Calculated properties

When Ba₃OS₄Sn [R3m] is calculated with r²SCAN, the calculated smallest direct gap is 2.921 eV.

When Cd₂Hg₂Se₃Te [Pm] is calculated with HSE, the calculated band gap is 0.28 eV.